Simulation summary

Within r2SCAN, an In atom (bonded to 5 O; 2.61 Å from the defect) at interstitial H (charge -1; as a hydroxyl; nearest metals In at 2.5 Å, In at 2.5 Å, In at 2.6 Å, In at 2.9 Å and In at 2.9 Å) in a-In-Zn-O (cation ratio In:Zn = 5:1) (remark: such values missed their lab check, which had only other elements; a learned potential made the glass; the structure isn't a minimum in HSE06; it may ionize in a larger cell; metals trap two of the electrons, and in HSE06 such forms are almost never as stable as charge +1; includes a lasting rearrangement of the glass) is found to have a ¹¹⁵In NQCC (C_Q) of -371 MHz and a quadrupole asymmetry parameter η of 0.74.
An S atom (in F3S; bonded to 3 F, and to O of the surface) of reacted SF4 (split into F3S (on Hf and O) and F (on Hf)) on pristine monoclinic HfO2(-111) (coverage 0.76 per nm²) was studied in r2SCAN ΔSCF on r2SCAN+rVV10 geometries (remark: not checked against measurements; other products may be lower), where its initial-state contribution to the S 2p3/2 core-level shift relative to S bonded to 4 F in gas-phase SF4 equals -0.57 eV.
Within transition-state theory with Eckart tunneling on r2SCAN-D4//ωB97X-D3(BJ), the gas-phase reaction SiBr4 + CH3SH → SiBr3SCH3 + HBr (remark: the same calculation in ωB97M-V missed its lab check on rates; part of the path wasn't followed, so the barrier may be higher) is found to have a base-10 logarithm of the limiting high-pressure rate constant k∞ in cm³ molecule⁻¹ s⁻¹ at 100 °C of -27.6, a base-10 logarithm of the limiting high-pressure rate constant k∞ in cm³ molecule⁻¹ s⁻¹ at 200 °C of -24.8, a base-10 logarithm of the limiting high-pressure rate constant k∞ in cm³ molecule⁻¹ s⁻¹ at 300 °C of -22.9 and a base-10 logarithm of the limiting high-pressure rate constant k∞ in cm³ molecule⁻¹ s⁻¹ at 400 °C of -21.6.
Within r2SCAN+rVV10, the etch step (*Ge)2(*GeH)GeH + H2O(g) + H2O(g) → (*Ge)2GeH(OH) + *GeH2 + H2O(g) (H2O breaking the Ge-Ge dimer bond, with a second H2O as the proton's relay) on H/Ge(100)-(2×1) with H-Ge-Ge-H dimers (1.28 nm² cell) is found to have a ZPE correction to the activation energy from the adsorbed state of 0.03 eV and a ZPE correction to the coadsorption energy of both molecules before reaction of 0.12 eV.